Formula & Case & Method & Remark & Result \\
\hline
step in which adsorbed CH$_2$ and adsorbed O react to give adsorbed CH and adsorbed OH on Mo(110) & - & rev-vdW-DF2 & not checked against measurements & reaction energy relative to isolated adsorbed species, without coadsorbate interactions 0.34 eV \\
amorphous-phase Si$_2$N$_2$O & reaction Si-O + HCl → Si-Cl + H-O of one molecule with one Si-O bond, for one representative 1.64 Å Si–O bond, attacked Si coordinated by 1 O and 3 N, leaving O by 2 Si, Si–O–Si angle 126° & rev-vdW-DF2 on r²SCAN+rVV10 geometries & the same calculation in r2SCAN+rVV10 missed its lab check on reaction energies; a learned potential made the glass; other bonds change too & reaction energy relative to the gas-phase molecule and the pristine glass (negative = exothermic) 1.07 eV \\